{"formula": "Si(100)-(2×1) passivated with one H per dimer atom, in which 6.8 H/nm² have been swapped for I", "case": "removal of one surface atom as SiI(g), in-plane supercell area: 1.18 nm2", "xc": "rev-vdW-DF2//r2SCAN+rVV10", "remark": "not checked against measurements; an upper bound", "energy of removal at the most favourable site found, using surface ligands where any are needed [eV]": 5.06}
{"formula": "Cl/TiN(100) with 8.4 Cl atoms nm⁻² adsorbed on the originally clean surface", "case": "removal of one surface atom as TiCl4(g), in-plane supercell area: 0.71 nm2", "xc": "rev-vdW-DF2//r2SCAN+rVV10", "remark": "not checked against measurements; an upper bound", "energy of removal at the most favourable site found, using surface ligands where any are needed [eV]": 3.14}
{"formula": "Cl-covered Mo(100) at a coverage of 7.6 Cl atoms/nm², starting from the clean surface", "case": "removal of one surface atom as MoCl5(g), in-plane supercell area: 0.79 nm2", "xc": "r2SCAN+rVV10", "remark": "not checked against measurements; an upper bound; r2SCAN+rVV10's magnetism here may be an artefact", "energy of removal at the most favourable site found, using surface ligands where any are needed [eV]": 11.18}
{"formula": "Br-covered Ge(100) at 3.1 Br atoms/nm², starting from the clean p(2×2) buckled-dimer surface", "case": "removal of one surface atom as GeBr2(g), in-plane supercell area: 1.28 nm2", "xc": "HSE06//r2SCAN+rVV10", "remark": "not checked against measurements; an upper bound", "energy of removal at the most favourable site found, using surface ligands where any are needed [eV]": 3.34}
{"formula": "hydroxylated (111) surface of bixbyite In2O3 with 3.4 bridging OH groups per nm², following adsorption of 2.3 HCl per nm²", "case": "removal of one surface atom as H2O(g), in-plane supercell area: 1.78 nm2", "xc": "rev-vdW-DF2//r2SCAN+rVV10", "remark": "not checked against measurements; a rebuilt layer, which a real surface needn't reach; an upper bound", "energy of removal at the most favourable site found, using surface ligands where any are needed [eV]": 0.83}
{"formula": "hydroxylated monoclinic HfO2(-111), with 2.3 terminal OH and 2.3 bridging OH per nm², after replacing 4.6 OH per nm² by Br", "case": "removal of one surface atom as HfBr4(g), 1.31 nm² cell", "xc": "RPBE//r2SCAN+rVV10", "remark": "not checked against measurements; an upper bound", "energy of removal at the most favourable site found, using surface ligands where any are needed [eV]": 3.43}
{"formula": "initially bare Cu(111), after adsorbing 13.7 H per nm²", "case": "removal of one surface atom as Cu(g), 0.66 nm² cell", "xc": "r2SCAN+rVV10", "remark": "not checked against measurements; an upper bound", "energy of removal at the most favourable site found, using surface ligands where any are needed [eV]": 5.09}
{"formula": "restructured amorphous SiO2 surface bearing free OH groups following uptake of 5.5 HF per nm²", "case": "removal of one surface atom as SiF4(g), in-plane supercell area: 1.45 nm2", "xc": "HSE06//r2SCAN+rVV10", "remark": "not checked against measurements; a rebuilt layer, which a real surface needn't reach; an upper bound; one patch of a glass that a learned potential made", "energy of removal at the most favourable site found, using surface ligands where any are needed [eV]": 0.40}
{"formula": "Si0.5Ge0.5(100)-(2×1), with one Cl on each dimer atom, after adsorbing 0.8 O per nm²", "case": "removal of one surface atom as SiCl(g), 1.23 nm² cell", "xc": "rev-vdW-DF2//r2SCAN+rVV10", "remark": "not checked against measurements; a rebuilt layer, which a real surface needn't reach; an upper bound; one random arrangement of the alloy", "energy of removal at the most favourable site found, using surface ligands where any are needed [eV]": 5.05}
{"formula": "originally bare (0001) face of alpha-Al2O3 with 10.2 oxygen atoms removed per square nanometer and 2 F put in place of each", "case": "removal of one surface atom as AlF3(g), in-plane supercell area: 1.37 nm2", "xc": "r2SCAN+rVV10", "remark": "not checked against measurements; a rebuilt layer, which a real surface needn't reach; an upper bound", "energy of removal at the most favourable site found, using surface ligands where any are needed [eV]": 2.96}
{"formula": "initially bare Al(110), after adsorbing 17.8 Br per nm²", "case": "removal of one surface atom as AlBr3(g), 0.90 nm² cell", "xc": "r2SCAN+rVV10", "remark": "not checked against measurements; a rebuilt layer, which a real surface needn't reach; an upper bound", "energy of removal at the most favourable site found, using surface ligands where any are needed [eV]": -0.91}
{"formula": "N-covered Ni(100) at a coverage of 4.2 N atoms/nm², starting from the clean surface", "case": "removal of one surface atom as Ni(g), in-plane supercell area: 0.96 nm2", "xc": "RPBE//r2SCAN+rVV10", "remark": "not checked against measurements; an upper bound; its electronic state is in doubt", "energy of removal at the most favourable site found, using surface ligands where any are needed [eV]": 5.02}
{"formula": "initially clean a-InGaZnO4 after O → 2 F exchange at 7.7 O sites per nm²", "case": "removal of one surface atom as ZnF2(g), in-plane supercell area: 1.16 nm2", "xc": "HSE06//r2SCAN+rVV10", "remark": "not checked against measurements; a rebuilt layer, which a real surface needn't reach; an upper bound; one patch of a glass that a learned potential made", "energy of removal at the most favourable site found, using surface ligands where any are needed [eV]": 2.95}
{"formula": "MgO(100) from a bare start, with 0.7 O per nm² substituted, each by 2 F", "case": "removal of one surface atom as MgF2(g), in-plane supercell area: 1.41 nm2", "xc": "HSE06//r2SCAN+rVV10", "remark": "not checked against measurements; an upper bound", "energy of removal at the most favourable site found, using surface ligands where any are needed [eV]": 6.15}
{"formula": "rearranged form of bare β-Ga2O3(010), after adsorbing 5.1 HBr per nm²", "case": "removal of one surface atom as H2O(g), 1.37 nm² cell", "xc": "HSE06//r2SCAN+rVV10", "remark": "not checked against measurements; a rebuilt layer, which a real surface needn't reach; an upper bound", "energy of removal at the most favourable site found, using surface ligands where any are needed [eV]": 1.99}
{"formula": "F-covered Ru(0001) at a coverage of 1.3 F atoms/nm², starting from the clean surface", "case": "removal of one surface atom as Ru(g), in-plane supercell area: 0.76 nm2", "xc": "RPBE//r2SCAN+rVV10", "remark": "not checked against measurements; an upper bound", "energy of removal at the most favourable site found, using surface ligands where any are needed [eV]": 7.11}